Simulation summary

r2SCAN+rVV10 run on free-standing (110) slab of tetragonal (P42/nmc) ZrO2 with 6 cation layers, Miller indices referred to a 3.6 × 3.6 × 5.2 Å cell, NH substituted for O, 1 per 26 Å² surface cell on each side (remark: not checked against measurements; it may have no barrier to the lower form; sensitive to the arrangement of H; only metastable; the k-mesh can miss a band edge) finished: electron affinity (from the bulk band edge, mean of both faces) = 2.55 eV